Crystal; Space group; Functional; Remark; Result
RaRh4O8; R-3m; DFT (r2SCAN); -; "avg. Bader vol. (Ra) 31.2 Å3; avg. Bader vol. (Rh) 11.9 Å3; avg. Bader vol. (O) 13.2 Å3"
C3Ca2Ni5; No. 127; DFT (r2SCAN); -; "width of the hyperbolic region 0.00 eV; mean imaginary dielectric constant ε₂ due to interband transitions at wavelengths of 800 to 2500 nm 28"
GaGeTe3; No. 36; r2SCAN+rVV10; -; heat of formation -0.15 eV per atom
CLa8N3; No. 12; r2SCAN+rVV10; -; "shear modulus G 13.0 GPa; modulus of elasticity 35.6 GPa; Poisson's ratio σ 0.36; density ρ 6.12 g/cm3; bulk modulus B 42.3 GPa; elastic anisotropy (universal index) 12"
YCu3Au2; P6/mmm; DFT (r2SCAN); -; "elastic constant C11 192 GPa; elastic constant C12 95.4 GPa; elastic constant C13 92.2 GPa; elastic constant C33 224 GPa; elastic constant C44 38.8 GPa"
Tl2CuHgCl5; Cmc21; r2SCAN+rVV10; -; heat of formation -0.96 eV per atom
CaRhSn; No. 62; DFT (r2SCAN); -; "N_3d(E_F) of Ca in states/(eV·Ca atom) 0.32; N_4d(E_F) of Rh in states/(eV·Rh atom) 0.60; N_5s(E_F) of Sn in states/(eV·Sn atom) 0.041; N_5p(E_F) of Sn in states/(eV·Sn atom) 0.62"
CaMg3Cu2; P6/mmm; DFT (r2SCAN); -; DOS(E_F) 0.46 per eV per atom
C18H16Cl2N4O2S2; No. 2; r2SCAN+rVV10; -; "electric field gradient (EFG) V_zz at oxygen nuclei -15.4 ×10²¹ V/m²; asymmetry parameter η of the O EFG tensor 0.13; magnitude of C_Q(O) 9.51 MHz; highest O NQR frequency 2.85 MHz; electric field gradient (EFG) V_zz at sulfur nuclei 20.5 ×10²¹ V/m²; asymmetry parameter η of the S EFG tensor 0.75"
B2Ir5Sc2W; No. 127; DFT (r2SCAN); -; heat of formation -0.71 eV per atom
Lu5O12Os2; No. 12; hybrid DFT (HSE06); -; calculated bandgap energy 1.47 eV
In2NbSe6Ta2; No. 155; DFT (r2SCAN); -; density of states at the Fermi level with spin-orbit coupling 0.29 per eV per atom
AlF6V; No. 148; hybrid DFT (HSE06); -; calculated smallest direct gap 3.79 eV
ordered Hf0.5Zr0.5CuGe2; No. 99; DFT (r2SCAN); -; "reflectivity for light of wavelength 450 nm 48 %; reflectivity for light of wavelength 550 nm 56 %; reflectivity for light of wavelength 633 nm 53 %; reflectivity for light of wavelength 650 nm 53 %"
MgPt5; No. 65; DFT (r2SCAN); -; "avg. Bader vol. (Mg) 4.8 Å3; avg. Bader vol. (Pt) 17.3 Å3"
LiO4SiTm; No. 62; DFT (r2SCAN); 4f levels left out; "ΔE_hull 9 meV atom⁻¹; density ρ 5.48 g/cm3"